- La3Ni3Sb4 (I-43d), (110) surface: r2SCAN adsorption energy of O by r2SCAN -1.42 eV, adsorption energy of C by r2SCAN 2.98 eV, adsorption energy of C less that of O by r2SCAN 4.40 eV
- Mg5Hf3 (P4/mmm), (001) surface: r2SCAN adsorption energy of O by r2SCAN -2.312 eV
- tetragonal HfZrN2 (P4/mmm), (1 1 0) surface, slab: large: r2SCAN adsorption energy of O by r2SCAN -1.44 eV
- orthorhombic V2MnSi6 (C222), (0 0 1) surface, slab: large: r2SCAN adsorption energy of O by r2SCAN -1.04 eV
- triclinic Ta4Nb3Mo2 (P-1): r2SCAN adsorption energy of O by r2SCAN -2.698 eV
- tetragonal LiAl12 (I4/mmm), (0 0 1) surface, slab: large: r2SCAN adsorption energy of O by r2SCAN -1.876 eV
- TbAgAs2 (Pnma), (411) surface: r2SCAN adsorption energy of O by r2SCAN -0.151 eV, adsorption energy of OOH by r2SCAN 2.37 eV, adsorption energy of O less that of OOH by r2SCAN -2.52 eV
- α-MoSi2 (I4/mmm), (1 1 0) surface: r2SCAN adsorption energy of O by r2SCAN -0.88 eV, adsorption energy of N by r2SCAN -1.33 eV, adsorption energy of N less that of O by r2SCAN -0.457 eV
- Fe2Co5 (C2/m), (112) surface: r2SCAN adsorption energy of O by r2SCAN -0.55 eV
- monoclinic Ta2S3 (P2_1/m), (1 0 -1) surface: r2SCAN adsorption energy of O by r2SCAN -0.25 eV, adsorption energy of OH by r2SCAN -0.59 eV, adsorption energy of O less that of OH by r2SCAN 0.34 eV
- orthorhombic FeNi2 (Immm), (0 1 3) surface, slab: large: r2SCAN adsorption energy of O by r2SCAN -0.472 eV
- cubic Co3Be5 (Im-3m), slab: large: r2SCAN adsorption energy of O by r2SCAN -1.727 eV
- tetragonal NiIr3 (I4/mmm), (1 1 2) surface: r2SCAN adsorption energy of O by r2SCAN 0.30 eV, adsorption energy of CO by r2SCAN -2.23 eV, adsorption energy of O less that of CO by r2SCAN 2.536 eV
- rhombohedral CoNi (R-3m), (0001) surface: r2SCAN adsorption energy of O by r2SCAN -0.39 eV, adsorption energy of C by r2SCAN 2.29 eV, adsorption energy of C less that of O by r2SCAN 2.682 eV
- hexagonal Ru2Pt (P6_3/mmc), (0001) surface, slab: large: r2SCAN adsorption energy of O by r2SCAN -0.81 eV, adsorption energy of CO by r2SCAN -2.08 eV, adsorption energy of O less that of CO by r2SCAN 1.265 eV
- BaCuSe2 (P4/nmm), (001) surface: r2SCAN adsorption energy of O by r2SCAN 1.682 eV, adsorption energy of OOH by r2SCAN 4.48 eV, adsorption energy of O less that of OOH by r2SCAN -2.80 eV
- Th2FeB10 (Pbam), (201) surface: r2SCAN adsorption energy of O by r2SCAN -1.747 eV
- Mn2FeGe3 (Cmmm), (001) surface: r2SCAN adsorption energy of O by r2SCAN -0.534 eV
- rhombohedral Nd3Pt2 (R-3), (10-11) surface: r2SCAN adsorption energy of O by r2SCAN -3.21 eV, adsorption energy of CO by r2SCAN -2.51 eV, adsorption energy of O less that of CO by r2SCAN -0.70 eV
- MoAlGe (P3212), (2-1-11) surface: r2SCAN adsorption energy of O by r2SCAN -1.38 eV, adsorption energy of N by r2SCAN -1.12 eV, adsorption energy of N less that of O by r2SCAN 0.258 eV
- orthorhombic Mn11Ge8 (Pnma), (1 0 0) surface: r2SCAN adsorption energy of O by r2SCAN -0.91 eV, adsorption energy of N by r2SCAN -0.30 eV, adsorption energy of N less that of O by r2SCAN 0.612 eV
- cubic TaZn3 (Pm-3m), (1 1 1) surface: r2SCAN adsorption energy of O by r2SCAN -1.846 eV
- NbSiSb (P4/nmm), (001) surface: r2SCAN adsorption energy of O by r2SCAN 0.966 eV
- PrAgAs2 (Pnma), (411) surface: r2SCAN adsorption energy of O by r2SCAN -0.107 eV, adsorption energy of OOH by r2SCAN 2.63 eV, adsorption energy of O less that of OOH by r2SCAN -2.74 eV
- Fe2TiGa (Fm-3m), (311) surface: r2SCAN adsorption energy of O by r2SCAN -2.10 eV, adsorption energy of N by r2SCAN -1.87 eV, adsorption energy of N less that of O by r2SCAN 0.232 eV
- orthorhombic GdFe2SiC (Cmcm), (1 0 0) surface, slab: large: r2SCAN adsorption energy of O by r2SCAN -1.835 eV
- orthorhombic Ni7Ge4 (Imm2), (1 1 2) surface: r2SCAN adsorption energy of O by r2SCAN 0.42 eV, adsorption energy of N by r2SCAN 0.56 eV, adsorption energy of N less that of O by r2SCAN 0.14 eV
- Fe13Ir3 (Pm-3m), (110) surface, slab: large: r2SCAN adsorption energy of O by r2SCAN -1.149 eV
- orthorhombic TaGa (Cmcm), (1 1 1) surface, slab: large: r2SCAN adsorption energy of O by r2SCAN -1.56 eV
- C36 ZrFe2 (P63/mmc), (10-10) surface: r2SCAN adsorption energy of O by r2SCAN -3.047 eV
- TaCo2B2 (C2/m), (112) surface, slab: large: r2SCAN adsorption energy of O by r2SCAN -2.374 eV
- tetrataenite (FeNi), (1 0 1) surface: r2SCAN adsorption energy of O by r2SCAN -0.742 eV